DFT results

HfVO4F (space group C2/m), free carriers (electrons) by HSE06 with spin–orbit coupling → S (900 K, doping 1e+18 cm⁻³) -708 μV K⁻¹, S (900 K, doping 1e+19 cm⁻³) -510 μV K⁻¹, S (900 K, doping 1e+20 cm⁻³) -314 μV K⁻¹, S (900 K, doping 1e+21 cm⁻³) -136 μV K⁻¹
Cu2InAlSe2S2 (space group P1), free carriers (electrons) by HSE06 with spin–orbit coupling → S (900 K, doping 1e+18 cm⁻³) -422 μV K⁻¹, S (900 K, doping 1e+19 cm⁻³) -232 μV K⁻¹, S (900 K, doping 1e+20 cm⁻³) -88 μV K⁻¹
InSiTe (space group R-3m), electrons by r2SCAN with spin–orbit coupling (remark: The undoped crystal's own electrons and holes change the coefficient by 10 μV/K or more up to 10¹⁸ per cm³ at 600 K and up to 10¹⁹ at 900 K, and the second set's often at heavier doping and lower temperature too. Those values hang on the gap, and on giving electrons and holes the same relaxation time. r2SCAN usually makes a gap too narrow. HSE06 gives these bands a gap of 0.78 eV) → S (900 K, doping 1e+18 cm⁻³) -209 μV K⁻¹, S (900 K, doping 1e+19 cm⁻³) -392 μV K⁻¹, S (900 K, doping 1e+20 cm⁻³) -246 μV K⁻¹, S (900 K, doping 1e+21 cm⁻³) -100 μV K⁻¹
CaSnTeO6 (space group P-31c), p-type conduction by r2SCAN with spin–orbit coupling → S (900 K, doping 1e+18 cm⁻³) 876 μV K⁻¹, S (900 K, doping 1e+19 cm⁻³) 678 μV K⁻¹, S (900 K, doping 1e+20 cm⁻³) 480 μV K⁻¹, S (900 K, doping 1e+21 cm⁻³) 283 μV K⁻¹
Sr2PdTiO6 (space group I4/m), holes by HSE06 with spin–orbit coupling → S (900 K, doping 1e+18 cm⁻³) 899 μV K⁻¹, S (900 K, doping 1e+19 cm⁻³) 701 μV K⁻¹, S (900 K, doping 1e+20 cm⁻³) 502 μV K⁻¹, S (900 K, doping 1e+21 cm⁻³) 306 μV K⁻¹
SiTe (space group Cm), free carriers (electrons) by r2SCAN with spin–orbit coupling (remark: The undoped crystal's own electrons and holes change the coefficient by 10 μV/K or more up to 10¹⁸ per cm³ at 600 K and up to 10¹⁹ at 900 K, and the second set's often at heavier doping and lower temperature too. Those values hang on the gap, and on giving electrons and holes the same relaxation time. r2SCAN usually makes a gap too narrow. HSE06 gives these bands a gap of 0.92 eV) → S (900 K, doping 1e+18 cm⁻³) -139 μV K⁻¹, S (900 K, doping 1e+19 cm⁻³) -370 μV K⁻¹, S (900 K, doping 1e+20 cm⁻³) -286 μV K⁻¹, S (900 K, doping 1e+21 cm⁻³) -121 μV K⁻¹
TaNb3V4O20 (space group Pm), p-type conduction by r2SCAN with spin–orbit coupling → S (900 K, doping 1e+18 cm⁻³) 789 μV K⁻¹, S (900 K, doping 1e+19 cm⁻³) 590 μV K⁻¹, S (900 K, doping 1e+20 cm⁻³) 392 μV K⁻¹, S (900 K, doping 1e+21 cm⁻³) 196 μV K⁻¹
AuAsTe (space group Pca21), free carriers (electrons) by HSE06 with spin–orbit coupling → S (900 K, doping 1e+18 cm⁻³) -267 μV K⁻¹, S (900 K, doping 1e+19 cm⁻³) -389 μV K⁻¹, S (900 K, doping 1e+20 cm⁻³) -223 μV K⁻¹, S (900 K, doping 1e+21 cm⁻³) -110 μV K⁻¹